Crystal & Case & Functional & Remark & Co 2p3/2 binding energy shift relative to the substrate peak [eV] & Co 2p3/2 initial-state shift vs. the substrate line [eV] & Final-state contribution to the Co 2p3/2 core-level shift relative to the substrate peak [eV] \\
\hline
bare CoSi2(111), ending in a Si-Co-Si trilayer & surface Co atom (bonded to 7 Si, and to Cl of the adsorbate; 0.5 Å below the adsorbate-free surface's top heavy atom) beside reacted ZrCl4 (split into Cl3Zr (on Co and Si) and Cl (on Co and Si)), coverage 0.91 per nm² & r²SCAN ΔSCF on r²SCAN+rVV10 geometries & its lab check passed, but had no case like this; other products may be lower & -0.27 & -0.09 & -0.18 \\